First-principles data

Within r²SCAN+U+rVV10, VBi2O4 (C2/c) is found to have a crystal density of 7.48 g/cc, a decomposition energy ΔEd (compound minus competing phases) of 82 meV atom⁻¹ and a density of states at the Fermi level of 0.04 per eV per atom.

hexagonal GaPtMn was studied in r2SCAN meta-GGA, where its crystal density equals 11.75 g/cc, its decomposition energy ΔEd (compound minus competing phases) equals -38 meV atom⁻¹, its cohesive energy equals 4.57 eV per atom and its density of states at the Fermi level equals 0.30 per eV per atom.

TiO2 (C2/c) was studied in r2SCAN meta-GGA, where its crystal density equals 2.74 g/cc, its decomposition energy ΔEd (compound minus competing phases) equals 128 meV atom⁻¹ and its cohesive energy equals 6.65 eV per atom. As measured, TiO2 (phase not stated) has a cohesive energy of 435 kcal/mol, or 6.29 eV per atom. As measured, TiO2 (rutile, P42/mnm) has a density of 4.2 g/cm³ (293 K).

Co7Ge (C2/m) was studied in r2SCAN meta-GGA, where its crystal density equals 8.95 g/cc, its decomposition energy ΔEd (compound minus competing phases) equals 34 meV atom⁻¹, its cohesive energy equals 4.61 eV per atom and its density of states at the Fermi level equals 0.87 per eV per atom.

Within r²SCAN+U+rVV10, SnCo2NiO6 (C2/m) is found to have a crystal density of 5.66 g/cc and a decomposition energy ΔEd (compound minus competing phases) of 208 meV atom⁻¹.

Ge2Se5 (P2/c) was studied in r²SCAN+rVV10, where its crystal density equals 4.43 g/cc, its decomposition energy ΔEd (compound minus competing phases) equals 69 meV atom⁻¹ and its cohesive energy equals 3.28 eV per atom.

MnPo2 (Pa-3) was studied in r²SCAN+rVV10, where its crystal density equals 8.73 g/cc, its decomposition energy ΔEd (compound minus competing phases) equals 28 meV atom⁻¹, its cohesive energy equals 2.98 eV per atom and its density of states at the Fermi level equals 0.12 per eV per atom.

Within r²SCAN+rVV10, InSb2Se3 (P-3m1) is found to have a crystal density of 5.98 g/cc, a decomposition energy ΔEd (compound minus competing phases) of 25 meV atom⁻¹, a cohesive energy of 3.09 eV per atom and a density of states at the Fermi level of 0.01 per eV per atom.

Nb4MnTe4 (Ibam) was studied in r²SCAN+rVV10, where its crystal density equals 6.56 g/cc, its decomposition energy ΔEd (compound minus competing phases) equals -1 meV atom⁻¹, its cohesive energy equals 4.99 eV per atom and its density of states at the Fermi level equals 0.26 per eV per atom.

Within r2SCAN meta-GGA, YSi2N3 (P-31m) is found to have a crystal density of 4.06 g/cc, a decomposition energy ΔEd (compound minus competing phases) of 126 meV atom⁻¹ and a cohesive energy of 5.96 eV per atom.

NbRuGaO6 (P-1) was studied in r2SCAN meta-GGA, where its crystal density equals 6.18 g/cc, its decomposition energy ΔEd (compound minus competing phases) equals 28 meV atom⁻¹, its cohesive energy equals 5.70 eV per atom and its density of states at the Fermi level equals 0.14 per eV per atom.

Within r²SCAN+U, Ni7O8 (Cmmm) is found to have a crystal density of 6.28 g/cc and a decomposition energy ΔEd (compound minus competing phases) of 23 meV atom⁻¹.

Within r2SCAN meta-GGA, YAuF6 (C2) is found to have a crystal density of 6.06 g/cc, a decomposition energy ΔEd (compound minus competing phases) of 19 meV atom⁻¹ and a cohesive energy of 4.41 eV per atom.

Within r²SCAN+rVV10, FeMnSe2I (P21/m) is found to have a crystal density of 5.13 g/cc, a decomposition energy ΔEd (compound minus competing phases) of 57 meV atom⁻¹ and a cohesive energy of 3.62 eV per atom.

Within r2SCAN meta-GGA, TaAu2F3 (Cm) is found to have a crystal density of 9.61 g/cc, a decomposition energy ΔEd (compound minus competing phases) of 225 meV atom⁻¹, a cohesive energy of 4.78 eV per atom and a density of states at the Fermi level of 0.39 per eV per atom.

Within r2SCAN meta-GGA, Mg2ZrO3 (P63/mmc) is found to have a crystal density of 5.05 g/cc, a decomposition energy ΔEd (compound minus competing phases) of 79 meV atom⁻¹ and a cohesive energy of 5.81 eV per atom.

Within r²SCAN+U, HfCu2O5 (P21) is found to have a crystal density of 7.48 g/cc and a decomposition energy ΔEd (compound minus competing phases) of 193 meV atom⁻¹.

NaBaHgSb (P4/nmm) was studied in r2SCAN meta-GGA, where its crystal density equals 6.40 g/cc, its decomposition energy ΔEd (compound minus competing phases) equals 43 meV atom⁻¹ and its cohesive energy equals 2.31 eV per atom.

Ga2GeS (I-42d) was studied in r²SCAN+rVV10, where its crystal density equals 4.65 g/cc, its decomposition energy ΔEd (compound minus competing phases) equals 14 meV atom⁻¹ and its cohesive energy equals 3.67 eV per atom.

Cu3YO6 (I41/a) was studied in r2SCAN meta-GGA, where its crystal density equals 5.54 g/cc, its decomposition energy ΔEd (compound minus competing phases) equals 71 meV atom⁻¹ and its cohesive energy equals 4.71 eV per atom.

Within r²SCAN+U+rVV10, Fe2Tl2Cl7 (Imma) is found to have a crystal density of 4.50 g/cc and a decomposition energy ΔEd (compound minus competing phases) of 45 meV atom⁻¹.

V3NiSb5 (Cmc21) was studied in r²SCAN+rVV10, where its crystal density equals 7.57 g/cc, its decomposition energy ΔEd (compound minus competing phases) equals 76 meV atom⁻¹, its cohesive energy equals 3.93 eV per atom and its density of states at the Fermi level equals 0.51 per eV per atom.

Within r2SCAN meta-GGA, HfTi7MnB18 (C2) is found to have a crystal density of 5.42 g/cc, a decomposition energy ΔEd (compound minus competing phases) of 31 meV atom⁻¹, a cohesive energy of 6.69 eV per atom and a density of states at the Fermi level of 0.13 per eV per atom.

Within r2SCAN meta-GGA, IrTh2S (I41/amd) is found to have a crystal density of 11.22 g/cc, a cohesive energy of 7.07 eV per atom and a density of states at the Fermi level of 0.701 per eV per atom.